DFT results

HCl/Cu2O(111) (7.3 molecules nm⁻² adsorbed on the clean surface), removal of one surface atom as H2O(g), lateral cell area of 1.24 nm² by r2SCAN+rVV10 (remark: not checked against measurements; a rebuilt layer, which a real surface needn't reach; an upper bound) => energy required for removal at the least strongly held site found, any ligands being taken from the surface 1.03 eV
a-Ga-Zn-O (cation ratio Ga:Zn = 1:2), Zn atom (bonded to 3 O; to 4 O without the defect; 2.67 Å from the defect) at interstitial H (charge -1; as H on metal; nearest metals Zn at 1.7 Å, Ga at 1.7 Å, Zn at 2.7 Å, Zn at 3.0 Å and Zn at 3.1 Å) by DFT (r2SCAN) (remark: not checked against measurements; a learned potential made the glass; usually not the lowest form at this charge; without the cell's charged background, about 0.2 eV higher per unit of positive charge; with the core hole its sign may differ) => initial-state zinc 1s core-electron binding energy minus its mean value in the film without defects 0.75 eV, defect-induced initial-state shift in the Zn 1s binding energy of the same atom 0.80 eV
pristine (111) facet of Pt, ordered monolayer of the alkyne C20H38 (R-C≡CH → RCC* + ½ H2, R = octadecyl), packing density 4.28 molecules/nm², 2 per supercell by BEEF-vdW on rev-vdW-DF2 geometries (remark: not checked against measurements; includes a rearrangement of the surface) => energy change per molecule on reaction of the gas with the uncoated surface (negative if energy is released) -1.84 eV
monoclinic ZrO2 (P21/c), C on O's site next to Ga on Zr's site, charge +3, at a 3-fold site of O, C1 symmetry, local vibrational mode: the highest of 3, an asymmetric O-C-O stretch by DFT (r2SCAN) => fractional contribution of the defect's carbon atom to the kinetic energy of the mode 0.68, fractional contribution to the mode's kinetic energy from the larger contributor of 2 oxygen atoms 1.27 Å from the defect's carbon 0.18, fraction of the mode's kinetic energy on an O atom 1.27 Å from the defect's C (smaller fraction of 2 such atoms) 0.14
2-atom cobalt cluster supported on α-cristobalite SiO2(101) with Si-H groups at a coverage of 4.9 nm⁻², lowest-energy isomer identified, without surface reaction by rev-vdW-DF2 (remark: the same calculation in r2SCAN+rVV10 missed its lab check; rests on an intact structure that is metastable against reacting with the surface; a cluster reacted with the surface in this method; the flat form may be barely stable, or a saddle) => cluster binding energy per atom vs. separated adatoms on the surface (positive = bound) 1.55 eV, energy to remove one atom from the cluster as an isolated adatom 3.10 eV, per-atom energy with the bulk metal as zero 3.42 eV, binding energy per atom relative to free atoms (positive = bound) 1.75 eV
orthorhombic titanium disilicide (Fddd, no. 70), unsupported (111) film with a thickness of 0.87 nm, made, a < b < c setting, 14 atomic layers, Si-terminated on both faces with the cut 0.28 Å above the next Si layer, ordered H adlayer of 4.4 atoms/nm² on the top face, 300 K, current along [10-1] by DFT (r2SCAN) (remark: not checked against measurements; for the clean film: partly reconstructed from the ideal cut) => ballistic conductance normalized to the clean-film value in the same crystallographic direction 0.836
polar orthorhombic (Pca21) Hf0.5Zr0.5O2 with K on 6.25% of the cation sites and compensating vacancies on 4.69% of the O sites, stress-free, one quasi-random Hf15Zr15K2O61 cell, single domain, axis 1 the long one and 3 along the polarization as counted from fluorite by DFT-PBEsol (remark: not checked against measurements; a more distorted form of the stress-free polar phase is lower) => d33 piezoelectric coefficient -1.7 pm/V, d31 piezoelectric coefficient -1.5 pm/V, d32 piezoelectric coefficient -4.0 pm/V, d15 piezoelectric coefficient -2.6 pm/V, d24 piezoelectric coefficient 6.5 pm/V, d33,f of a substrate-clamped film along the c axis -3.56 pm/V
Br⁻ coordination to the [Ag(H2O)5]⁺ cation in water, giving neutral [AgBr(H2O)2] with loss of 3 H2O by ωB97M-V/C-PCM//B3LYP-D4 with no outer waters (remark: the same calculation in ωB97M-V/SMD missed its lab check; a structure keeps a stray imaginary mode) => lg K for complex formation at 25 °C 9.0
diamond cubic silicon, defect pair of As at a substitutional site and interstitial Cl (As_Si–Cl_i), spin-polarized, total moment 1 μB at charge state +1 and 0 μB at charge state 0, not the lowest-energy structure but a metastable one at charge state +1 by DFT (r2SCAN) (remark: it has rearranged away from the named sites; one charge is never the lowest (negative U); one charge would lose its carrier to a band; from an extrapolated curve; such values missed their lab check) => ΔE_rel at q = +1, initial geometry q = 0 0.23 eV, electron–phonon coupling strength (Huang–Rhys factor) in charge state +1, from the geometry of charge state 0 15
wurtzite gallium nitride, defect pair of a Zn atom occupying a Ga lattice site and interstitial Be (Zn_Ga–Be_i), charge +1, Cs symmetry, local vibrational mode: the 7th highest of 7, in a phonon gap by DFT (r2SCAN) (remark: its lab check passed, but had no case like this) => change in harmonic vibrational frequency upon ¹⁵N labeling of one ¹⁴N located 1.75 Å from the Be of the defect -6.6 1/cm
4H-silicon carbide, interstitial Ru (Ru_i), net magnetization 1 μB (q = -1), 0 μB (q = -2) by hybrid DFT (HSE06) (remark: the carrier changes its orbital on the way; such barriers missed their lab check, and real ones can be far lower) => classical barrier to electron trapping by the defect in charge state -1, from configuration-coordinate curves 0.01 eV, electron capture barrier from Marcus theory (initial charge state -1) 0.01 eV, Marcus hole-capture barrier, q = -2 1.67 eV
a-In-Zn-O (cation ratio In:Zn = 1:5), O atom (bonded to 1 In and 3 Zn at 1.97 to 2.18 Å) (the lower in coupling of 2 such), no defects, quench #3 by r2SCAN with semicore states (remark: such values missed their lab check; a learned potential made the glass) => oxygen-17 quadrupolar coupling C_Q 1.58 MHz